r2SCAN meta-GGA predicts that an O atom (bonded to 3 Ga; 3.96 Å from the defect) at interstitial H (charge -1; as a hydroxyl; nearest metals Zn at 2.5 Å, In at 2.8 Å, Ga at 2.9 Å, In at 2.9 Å and Ga at 3.5 Å) in low-density a-InGaZnO4 (ρ = 4.75 g/cm³) (remark: such values missed their lab check; a learned potential made the glass; it may ionize in a larger cell; metals trap two of the electrons, and in HSE06 such forms are almost never as stable as charge +1; includes a lasting rearrangement of the glass) has a quadrupole coupling C_Q of ¹⁷O of 4.88 MHz and a field-gradient asymmetry η of 0.21.